Computed values

r2SCAN gives the (11-20) surface plane of cesium hexafluoroiodate(V) (R-3, no. 148) (16.2 Å thick film) an avg. NN distance r_NN of 2.100 Å, a slab thickness between the outermost nuclei of 14.17 Å and a minimum atomic pair distance r_min of 1.894 Å.
PET-MAD-S 1.6 (machine-learned potential) predicts that the point defect Sr_Ti (next to 10 Pd and 4 Ti) in Ti3Pd5 intermetallic (P4/mmm, no. 123) (site fraction 1/12) has a substitutional energy of 1.93 eV.